Relaxed structures from a DFT study of an ordered monolayer of the phosphonic acid C11H25O4P (R-PO(OH)2 → RPO3H* + ½ H2, R = 11-hydroxyundecyl) on bare Ta(110)

They can include metastable forms, forms that only their symmetry keeps from distorting, and reference structures, such as a clean host or a free molecule. Many lattices were held, and may come from another functional. Learned potentials proposed many of the starting structures, and made any amorphous part.

A slab (22 C, 48 H, 8 O, 2 P and 28 Ta atoms), relaxed in rev-vdW-DF2 with the first 14 atoms held:
108
Lattice="-9.5081 2.6893 0 -0.9508 -5.3786 0 0 0 42" pbc="T T F"
Ta -2.852 -4.034 1
Ta -9.508 -1.345 1
Ta -6.656 -1.345 1
Ta -3.803 -1.345 1
Ta -0.951 -1.345 1
Ta -7.606 1.345 1
Ta -4.754 1.345 1
Ta -7.606 -2.689 3.329
Ta -4.754 -2.689 3.329
Ta -1.902 -2.689 3.329
Ta -8.557 0 3.329
Ta -5.705 0 3.329
Ta -2.852 0 3.329
Ta 0 0 3.329
Ta -2.859 -4.043 5.629
Ta -9.5 -1.352 5.63
Ta -4.772 1.335 5.636
Ta -7.603 1.365 5.622
Ta -6.658 -1.328 5.68
Ta -3.799 -1.332 5.662
Ta -0.932 -1.343 5.717
Ta -8.541 0.028 7.74
Ta -4.815 -2.728 7.776
Ta -1.956 -2.744 7.936
Ta -2.849 0.047 7.932
Ta -7.586 -2.709 8.076
Ta -10.378 -2.563 8.084
Ta -5.661 0.021 8.199
O -2.217 -1.357 9.642
O -7.562 -2.357 10.118
H -9.843 -0.462 10.244
O -5.861 -0.419 10.249
O -0.032 -0.174 10.198
H -5.124 -3.365 10.414
P -1.083 -1.158 10.713
P -6.434 -1.686 10.921
O -0.464 -2.577 11.077
O -5.285 -2.758 11.21
H -2.566 0.178 11.952
H -3.133 -2.342 12.218
C -1.842 -0.608 12.244
H -7.862 -0.488 12.326
H -8.402 -3.03 12.351
C -7.128 -1.291 12.527
H -1.071 -0.125 12.87
C -2.536 -1.779 12.955
C -7.822 -2.518 13.141
H -6.348 -0.872 13.185
H -1.764 -2.476 13.328
H -7.056 -3.239 13.483
H -4.225 -0.671 13.737
H -4.647 -3.159 13.898
H -9.549 -1.485 13.927
C -3.454 -1.376 14.106
H -8.964 1.383 14.069
C -8.765 -2.176 14.295
C -4.119 -2.617 14.706
H -2.888 -0.83 14.885
C -8.463 1.948 14.881
H -3.326 -3.307 15.061
H -8.223 -1.628 15.091
H -7.671 1.274 15.263
H -5.893 -1.665 15.509
H -0.759 0.204 15.621
H -5.268 1.207 15.576
H -1.097 -2.289 15.746
C -5.089 -2.346 15.853
C -9.467 2.224 15.999
C -5.71 -3.632 16.4
C -0.585 -1.742 16.562
H -4.568 -1.809 16.668
H -3.949 1.069 16.739
H -9.921 -2.595 16.816
H -9.287 0.273 16.913
H -7.51 -2.742 17.206
H -6.844 0.131 17.245
H -2.721 -3.305 17.423
H -2.373 -0.816 17.359
C -6.695 -3.411 17.546
C -1.57 -1.496 17.705
C -6.344 0.666 18.078
C -2.192 -2.785 18.245
H -6.187 -2.872 18.368
H -5.53 -0.001 18.422
H -1.055 -0.956 18.524
H -1.394 -3.476 18.576
H -8.507 -0.915 18.78
H -8.12 1.584 18.916
H -4.314 -4.366 19.049
H -3.957 -1.851 19.093
C -7.34 0.861 19.222
C -3.165 -2.562 19.404
C -7.999 -0.452 19.647
C -3.804 -3.863 19.891
H -7.218 -1.165 19.974
H -6.812 1.302 20.088
H -3.01 -4.548 20.244
H -2.63 -2.075 20.243
H -9.765 0.488 20.483
H -5.582 -2.91 20.686
C -9.02 -0.275 20.763
C -4.819 -3.641 21.004
O -9.784 -1.469 21.019
H -9.166 -2.172 21.293
O -4.608 0.549 21.34
H -3.977 -0.118 21.669
H -8.521 0.072 21.69
H -4.322 -3.227 21.904

A slab (22 C, 48 H, 8 O, 2 P and 28 Ta atoms), relaxed in rev-vdW-DF2 with the first 14 atoms held:
108
Lattice="8.5572 8.0679 0 -3.8032 2.6893 0 0 0 42" pbc="T T F"
Ta -1.902 1.345 1
Ta 0.951 1.345 1
Ta 0 4.034 1
Ta 2.852 4.034 1
Ta 1.902 6.723 1
Ta 4.754 6.723 1
Ta 3.803 9.412 1
Ta 0 0 3.329
Ta -0.951 2.689 3.329
Ta 1.902 2.689 3.329
Ta 0.951 5.379 3.329
Ta 3.803 5.379 3.329
Ta 2.852 8.068 3.329
Ta 5.705 8.068 3.329
Ta 0.938 1.338 5.626
Ta -0.007 4.026 5.603
Ta 3.819 9.449 5.591
Ta -1.908 1.371 5.671
Ta 2.862 4.046 5.659
Ta 1.898 6.705 5.696
Ta 4.747 6.717 5.683
Ta 1.928 2.632 7.803
Ta 2.91 8.176 7.797
Ta 0.918 5.264 7.939
Ta -0.926 2.751 8.005
Ta 3.781 5.364 8.019
Ta 8.529 8.081 7.983
Ta 5.64 8.16 8.083
O 5.398 5.353 9.651
O 2.264 5.568 9.753
O -0.105 0.209 10.212
O 5.866 8.21 10.296
O -1.377 2.38 10.425
H -2.324 2.758 10.46
P 2.047 6.871 10.564
H 4.152 7.513 10.828
P 7.162 8.864 10.793
H 3.662 3.771 11.193
O 3.354 7.263 11.379
C 0.782 6.57 11.796
H 1.247 4.465 12.005
H 4.47 4.796 12.403
C 7.312 8.861 12.584
H 3.905 9.396 12.562
C 1.003 5.323 12.659
H -0.312 1.359 12.756
H -1.071 4.753 12.778
H 6.495 9.479 12.998
H 5.267 6.943 13.093
H 1.869 5.475 13.331
C 7.365 7.483 13.268
C -0.245 4.987 13.48
H 0.349 2.947 13.869
C 6.03 7.068 13.885
H 3.233 3.188 14.052
H 2.635 7.637 14.077
H 4.317 10.213 14.074
H -2.119 3.216 14.438
C -0.041 3.813 14.436
H 5.665 7.89 14.532
C 6.141 5.795 14.723
H 4.03 5.298 14.763
C -1.315 3.411 15.178
H 0.748 4.064 15.171
H -0.798 1.327 15.462
C 4.858 5.459 15.481
H 3.161 8.608 15.455
H -1.674 4.264 15.786
H 1.498 6.051 15.782
C -1.145 2.183 16.072
H 4.558 6.334 16.091
H 5.327 9.676 16.086
C 1.196 6.927 16.387
H 2.901 3.718 16.458
C -2.42 1.791 16.819
H -0.335 2.373 16.804
H 2.03 7.099 17.097
H 6.648 7.773 17.079
C 3.729 3.91 17.17
H -2.763 2.644 17.435
H 0.389 4.515 17.511
H 4.219 8.053 17.712
C 6.305 8.623 17.702
H 3.418 4.797 17.754
C 0.075 5.397 18.102
H 1.77 2.247 18.153
C 5.031 8.229 18.447
H 7.108 8.805 18.442
H 5.586 6.151 18.68
H 0.903 5.577 18.817
C -1.201 5.064 18.875
H -0.766 2.949 19.075
H 4.702 9.068 19.085
H 3.126 6.437 19.227
C 5.215 6.983 19.314
H 2.327 3.232 19.517
H 0.605 0.676 19.665
C -1.076 3.793 19.718
C 3.926 6.542 19.993
H 5.987 7.172 20.082
H 4.592 4.698 20.205
C -2.382 3.413 20.406
H -0.28 3.923 20.476
O 4.063 5.323 20.736
H 3.589 7.298 20.721
O -2.348 2.106 21.003
H 1.137 1.491 21.152
H -1.753 2.128 21.774
